Calculated properties

Calculations on tin on the bismuth site in KP2BiSe6 in P21, No. 4 (sublattice concentration 1/4) with DFT (PBEsol) yield an energy of substitution of 0.57 eV. With r2SCAN+SOC, we obtain for Sn substituting for Mg in Mg2WRh3 in P4/mmm (1 in 8) an energy of substitution of -0.67 eV. With DFT (r2SCAN), we obtain for lithium on the gallium site in Mg2Cu3Ga in P63/mmc, No. 194 (sublattice concentration 1/6) an energy of substitution of 0.98 eV. Calculations on magnesium on the zinc site in antiperovskite Ni3ZnC (sublattice concentration 1/8) with PET-OMAD-S (machine-learned potential) yield an energy of substitution of -0.45 eV. Calculations on antimony on the silicon site (next to 4 Mo, 3 Si and 3 Ti) in Ti4Mo2Si5 in C2/c, No. 15 (sublattice concentration 1/20) with r2SCAN+SOC (remark: doubtful: it includes the strain energy of another functional's geometry) yield an energy of substitution of 1.88 eV. With r2SCAN+rVV10, we obtain for sulfur on the phosphorus site in chalcopyrite ZnSnP2 (sublattice concentration 1/16) (remark: doubtful: it includes the strain energy of another functional's geometry) an energy of substitution of 0.21 eV. With hybrid DFT (HSE06), we obtain for Sc substituting for Sn in CaSnO3 in R-3 (1 in 8) (remark: doubtful: it includes the strain energy of another functional's geometry) an energy of substitution of -1.85 eV. With r2SCAN+rVV10, we obtain for molybdenum on the indium site (site 2 of 2) in ε-InSe in P-6m2, No. 187 (sublattice concentration 1/16) (remark: doubtful) an energy of substitution of 2.85 eV. Calculations on bismuth on the tin site in Mg2SnZnO4 in Pm, No. 6 (sublattice concentration 1/4) with MACE-MPA-0 (machine-learned potential) yield an energy of substitution of 0.59 eV. Calculations on Pb substituting for In in ScIn2Hf4N7 in C2/m (1 in 4) with vdW-DF2 (remark: doubtful: it includes the strain energy of another functional's geometry) yield an energy of substitution of 0.53 eV. Calculations on Ag substituting for Ni in BaNi2Al9 in P6/mmm (1 in 4) with hybrid DFT (HSE06) yield an energy of substitution of 2.93 eV. With DFT (r2SCAN), we obtain for Te substituting for P (site 3 of 7) in Ga6Al2NP7 in R3m (1 in 21) an energy of substitution of 1.34 eV. Calculations on platinum on the nickel site (4-fold site) in AuNi5Te8 in I-4m2, No. 119 (sublattice concentration 1/10) with SevenNet-0 (machine-learned potential) yield an energy of substitution of -0.42 eV. With DFT (r2SCAN), we obtain for ruthenium on the zirconium site in lakargiite (CaZrO3) (sublattice concentration 1/8) an energy of substitution of 7.91 eV. With optB86b-vdW, we obtain for sulfur on the selenium site in Bi3SbSeTe5 in R3m, No. 160 (sublattice concentration 1/4) (remark: doubtful: it includes the strain energy of another functional's geometry) an energy of substitution of -0.07 eV. With MACE-MPA-0 (machine-learned potential), we obtain for thallium on the aluminum site in ScFe2Al4 in I4/mmm, No. 139 (sublattice concentration 1/16) an energy of substitution of 1.86 eV.